DFT results

[rev-vdW-DF2] bare Ni(111) surface, ordered monolayer of C6H6O (R-OH → RO* + ½ H2, R = phenyl), surface density 3.21 molecules per nm², 1 in each cell (remark: not checked against measurements; uncertain by about 0.2 μB): change in spin moment of the ferromagnetic slab upon adsorption = -0.5 μB per molecule